We ran AK13 on PbGe2SSe2 (Imm2) (at 6 GPa) and found that its threshold energy for strong absorption (10 per micrometer) is 1.197 eV, its optical reflectivity at a wavelength of 589 nm is 54.02 %, its imaginary part of the refractive index at 589 nm is 2.565, its real part of the complex refractive index at 193 nm is 0.839 and its imaginary part of the refractive index at 193 nm is 1.867.
We ran MN12-L on TlIF6 (#166) and found that its threshold energy for strong absorption (10 per micrometer) is 4.005 eV, its optical reflectivity at a wavelength of 589 nm is 8.506 %, its real part of the complex refractive index at 589 nm is 1.823, its imaginary part of the refractive index at 589 nm is 0.000, its real part of the complex refractive index at 193 nm is 1.932 and its imaginary part of the refractive index at 193 nm is 0.369.
We ran MS1 on Sc4P2SbAsO16 (Immm) and found that its threshold energy for strong absorption (10 per micrometer) is 5.157 eV, its optical reflectivity at a wavelength of 589 nm is 12.68 %, its real part of the complex refractive index at 589 nm is 2.106, its imaginary part of the refractive index at 589 nm is 0.004, its real part of the complex refractive index at 193 nm is 2.362 and its imaginary part of the refractive index at 193 nm is 0.755.
When Sb2STe2 (P2/m) (-2% uniaxial strain along [010]) is calculated with B3PW91, the threshold energy for strong absorption (10 per micrometer) is 1.402 eV, the optical reflectivity at a wavelength of 589 nm is 60.30 %, the real part of the complex refractive index at 589 nm is 6.297, the imaginary part of the refractive index at 589 nm is 3.194, the real part of the complex refractive index at 193 nm is 1.038 and the imaginary part of the refractive index at 193 nm is 1.834.
When Bi2CuAuO2S2 (#115) is calculated with N12-SX, the threshold energy for strong absorption (10 per micrometer) is 2.086 eV, the optical reflectivity at a wavelength of 589 nm is 35.48 %, the real part of the complex refractive index at 589 nm is 3.874, the imaginary part of the refractive index at 589 nm is 0.509, the real part of the complex refractive index at 193 nm is 2.498 and the imaginary part of the refractive index at 193 nm is 2.148.
When sodium hydrogen selenide (#12) is calculated with r2SCAN+D3(BJ), the threshold energy for strong absorption (10 per micrometer) is 4.223 eV, the optical reflectivity at a wavelength of 589 nm is 9.262 %, the real part of the complex refractive index at 589 nm is 1.875, the imaginary part of the refractive index at 589 nm is 0.000 and the real part of the complex refractive index at 193 nm is 1.778.
We ran DFT-HSE06 on CuNaSe (#67) (-2% biaxial strain in the (001) plane) and found that its threshold energy for strong absorption (10 per micrometer) is 4.033 eV, its optical reflectivity at a wavelength of 589 nm is 15.18 %, its real part of the complex refractive index at 589 nm is 2.277, its imaginary part of the refractive index at 589 nm is 0.000, its real part of the complex refractive index at 193 nm is 1.966 and its imaginary part of the refractive index at 193 nm is 1.492.
Experiment gives N2 (solid) at ambient pressure a refractive index of 1.22 (4 K). When nitrogen (#71) (at 1.5 GPa) is calculated with HSE06+D3, the threshold energy for strong absorption (10 per micrometer) is 10.04 eV, the optical reflectivity at a wavelength of 589 nm is 2.952 %, the real part of the complex refractive index at 589 nm is 1.415, the imaginary part of the refractive index at 589 nm is 0.000, the real part of the complex refractive index at 193 nm is 1.507 and the imaginary part of the refractive index at 193 nm is 0.000.
We ran HLE17 on SnCa2Se4 (#65) and found that its threshold energy for strong absorption (10 per micrometer) is 2.200 eV, its optical reflectivity at a wavelength of 589 nm is 21.68 %, its real part of the complex refractive index at 589 nm is 2.653, its imaginary part of the refractive index at 589 nm is 0.453, its real part of the complex refractive index at 193 nm is 2.071 and its imaginary part of the refractive index at 193 nm is 2.414.
When AcLaBa2O4Cl2 (#38) is calculated with B3LYP, the threshold energy for strong absorption (10 per micrometer) is 6.170 eV, the optical reflectivity at a wavelength of 589 nm is 9.237 %, the real part of the complex refractive index at 589 nm is 1.873, the imaginary part of the refractive index at 589 nm is 0.000, the real part of the complex refractive index at 193 nm is 2.409 and the imaginary part of the refractive index at 193 nm is 0.235.
We ran DFT-r2SCAN on Al3B3N3SbP2 (#157) (+1.5% biaxial strain in the (0001) plane) and found that its threshold energy for strong absorption (10 per micrometer) is 2.776 eV, its optical reflectivity at a wavelength of 589 nm is 26.33 %, its real part of the complex refractive index at 589 nm is 3.106, its imaginary part of the refractive index at 589 nm is 0.075, its real part of the complex refractive index at 193 nm is 2.655 and its imaginary part of the refractive index at 193 nm is 1.486.
We ran DFT-r2SCAN on GaMnNO (#29) (on the lattice of ZnGaNO) and found that its threshold energy for strong absorption (10 per micrometer) is 3.999 eV, its real part of the complex refractive index at 589 nm is 2.246, its real part of the complex refractive index at 193 nm is 2.393 and its imaginary part of the refractive index at 193 nm is 0.974.
When ZrHfO6 (#6) is calculated with rev-vdW-DF2, the threshold energy for strong absorption (10 per micrometer) is 5.436 eV, the optical reflectivity at a wavelength of 589 nm is 13.83 %, the real part of the complex refractive index at 589 nm is 2.184, the imaginary part of the refractive index at 589 nm is 0.000, the real part of the complex refractive index at 193 nm is 3.022 and the imaginary part of the refractive index at 193 nm is 0.699.
When Al2Ga2NAs3 (#115) (+2.25% biaxial strain in the (001) plane) is calculated with GAM, the threshold energy for strong absorption (10 per micrometer) is 1.586 eV, the optical reflectivity at a wavelength of 589 nm is 30.68 %, the real part of the complex refractive index at 589 nm is 3.301, the imaginary part of the refractive index at 589 nm is 0.742, the real part of the complex refractive index at 193 nm is 1.358 and the imaginary part of the refractive index at 193 nm is 2.599.
We ran LC-ωPBE on NaHTe (#129) and found that its threshold energy for strong absorption (10 per micrometer) is 9.248 eV, its optical reflectivity at a wavelength of 589 nm is 5.840 %, its real part of the complex refractive index at 589 nm is 1.637, its imaginary part of the refractive index at 589 nm is 0.000, its real part of the complex refractive index at 193 nm is 1.821 and its imaginary part of the refractive index at 193 nm is 0.000.
We ran SOGGA11-X on HgZn7S6Se2 (P3m1) and found that its threshold energy for strong absorption (10 per micrometer) is 5.173 eV, its optical reflectivity at a wavelength of 589 nm is 14.16 %, its real part of the complex refractive index at 589 nm is 2.206, its imaginary part of the refractive index at 589 nm is 0.000, its real part of the complex refractive index at 193 nm is 2.879 and its imaginary part of the refractive index at 193 nm is 0.479.
As measured, CuAlS2 (chalcopyrite, I-42d) has a refractive index of 2.4. We ran HSEsol on copper aluminum disulfide (#31) and found that its threshold energy for strong absorption (10 per micrometer) is 3.269 eV, its optical reflectivity at a wavelength of 589 nm is 21.01 %, its real part of the complex refractive index at 589 nm is 2.691, its imaginary part of the refractive index at 589 nm is 0.070 and its real part of the complex refractive index at 193 nm is 2.622.
We ran r2SCAN50 on Ba2KO6Br (#148) and found that its threshold energy for strong absorption (10 per micrometer) is 8.457 eV, its optical reflectivity at a wavelength of 589 nm is 6.728 %, its real part of the complex refractive index at 589 nm is 1.700, its imaginary part of the refractive index at 589 nm is 0.000, its real part of the complex refractive index at 193 nm is 1.818 and its imaginary part of the refractive index at 193 nm is 0.000.
When GeCl3 (#148) (at 3 GPa) is calculated with rev-vdW-DF2, the threshold energy for strong absorption (10 per micrometer) is 3.368 eV, the optical reflectivity at a wavelength of 589 nm is 13.42 %, the real part of the complex refractive index at 589 nm is 2.156, the imaginary part of the refractive index at 589 nm is 0.000, the real part of the complex refractive index at 193 nm is 2.408 and the imaginary part of the refractive index at 193 nm is 0.736.
We ran DFT-HSE06 on In2Al4PSb5 (P3m1) and found that its threshold energy for strong absorption (10 per micrometer) is 2.526 eV, its optical reflectivity at a wavelength of 589 nm is 33.78 %, its real part of the complex refractive index at 589 nm is 3.764, its imaginary part of the refractive index at 589 nm is 0.205, its real part of the complex refractive index at 193 nm is 1.009 and its imaginary part of the refractive index at 193 nm is 2.474.
When cobalt phosphosulfide (#29) is calculated with DFT-HSE06, the threshold energy for strong absorption (10 per micrometer) is 2.784 eV, the optical reflectivity at a wavelength of 589 nm is 34.79 %, the real part of the complex refractive index at 589 nm is 3.876, the real part of the complex refractive index at 193 nm is 2.375 and the imaginary part of the refractive index at 193 nm is 2.366.
We ran DD-PBE0 on TlSrF3 (Pm-3m) (on the lattice of TlYbF3) and found that its threshold energy for strong absorption (10 per micrometer) is 7.281 eV, its optical reflectivity at a wavelength of 589 nm is 6.084 %, its real part of the complex refractive index at 589 nm is 1.655, its imaginary part of the refractive index at 589 nm is 0.000, its real part of the complex refractive index at 193 nm is 1.913 and its imaginary part of the refractive index at 193 nm is 0.000.
We ran DFT-r2SCAN on Mg2Pb5S5Se2 (Cm) (on the lattice of Mg2Cd5S5Se2) and found that its threshold energy for strong absorption (10 per micrometer) is 2.225 eV, its optical reflectivity at a wavelength of 589 nm is 36.57 %, its real part of the complex refractive index at 589 nm is 4.022, its imaginary part of the refractive index at 589 nm is 0.374, its real part of the complex refractive index at 193 nm is 1.369 and its imaginary part of the refractive index at 193 nm is 1.726.
When HfSi3C4 (#38) (Amm2 order) is calculated with AK13, the threshold energy for strong absorption (10 per micrometer) is 3.253 eV, the optical reflectivity at a wavelength of 589 nm is 25.88 %, the real part of the complex refractive index at 589 nm is 3.071, the imaginary part of the refractive index at 589 nm is 0.000, the real part of the complex refractive index at 193 nm is 2.820 and the imaginary part of the refractive index at 193 nm is 1.905.
When SnInO3 (#162) (-1.6% biaxial strain in the (0001) plane) is calculated with DFT-PBEsol, the threshold energy for strong absorption (10 per micrometer) is 2.706 eV, the optical reflectivity at a wavelength of 589 nm is 16.81 %, the real part of the complex refractive index at 589 nm is 2.354, the imaginary part of the refractive index at 589 nm is 0.264, the real part of the complex refractive index at 193 nm is 1.770 and the imaginary part of the refractive index at 193 nm is 0.798.
We ran GW (G0W0 from r2SCAN) on CuLiMgSiSTe3 (#1) and found that its threshold energy for strong absorption (10 per micrometer) is 2.781 eV, its optical reflectivity at a wavelength of 589 nm is 23.04 %, its real part of the complex refractive index at 589 nm is 2.846, its imaginary part of the refractive index at 589 nm is 0.004, its real part of the complex refractive index at 193 nm is 2.320 and its imaginary part of the refractive index at 193 nm is 1.869.
We ran DFT-HSE06 on HgLiFrS2 (#119) and found that its threshold energy for strong absorption (10 per micrometer) is 3.272 eV, its optical reflectivity at a wavelength of 589 nm is 17.22 %, its real part of the complex refractive index at 589 nm is 2.419, its imaginary part of the refractive index at 589 nm is 0.014, its real part of the complex refractive index at 193 nm is 2.611 and its imaginary part of the refractive index at 193 nm is 1.056.
As measured, KAlSiO4 (kaliophilite) has a refractive index of 1.532 (at 589 nm). We ran DFT-r2SCAN on KAlSiO4 (I-4) and found that its threshold energy for strong absorption (10 per micrometer) is 7.349 eV, its optical reflectivity at a wavelength of 589 nm is 4.261 %, its real part of the complex refractive index at 589 nm is 1.520, its imaginary part of the refractive index at 589 nm is 0.000, its real part of the complex refractive index at 193 nm is 1.708 and its imaginary part of the refractive index at 193 nm is 0.004.
We ran DFT (LDA) on Ba3GeTe4 (P4/mmm) and found that its threshold energy for strong absorption (10 per micrometer) is 1.222 eV, its optical reflectivity at a wavelength of 589 nm is 26.55 %, its real part of the complex refractive index at 589 nm is 2.825, its imaginary part of the refractive index at 589 nm is 0.868, its real part of the complex refractive index at 193 nm is 1.309 and its imaginary part of the refractive index at 193 nm is 1.883.
As measured, As2S3 (amorphous) has a refractive index of 2.41 (at 5300 nm). We ran SOGGA11 on arsenic trisulfide (#11) (remark: doubtful) and found that its threshold energy for strong absorption (10 per micrometer) is 1.160 eV, its real part of the complex refractive index at 589 nm is 4.199 and its imaginary part of the refractive index at 589 nm is 2.592.
We ran DFT-r2SCAN on Al2B6N5P3 (#156) (+1% uniaxial strain along [1-100]) and found that its threshold energy for strong absorption (10 per micrometer) is 3.715 eV, its optical reflectivity at a wavelength of 589 nm is 21.30 %, its real part of the complex refractive index at 589 nm is 2.714, its imaginary part of the refractive index at 589 nm is 0.021, its real part of the complex refractive index at 193 nm is 3.107 and its imaginary part of the refractive index at 193 nm is 1.347.
In the lab, Y2SiO5 (phase not stated) shows a refractive index of 1.8 (single crystal, at 420 nm). We ran DFT-PBEsol on Y2SiO5 (Pnma) and found that its threshold energy for strong absorption (10 per micrometer) is 5.308 eV, its optical reflectivity at a wavelength of 589 nm is 9.483 %, its real part of the complex refractive index at 589 nm is 1.890, its imaginary part of the refractive index at 589 nm is 0.000, its real part of the complex refractive index at 193 nm is 2.523 and its imaginary part of the refractive index at 193 nm is 0.533.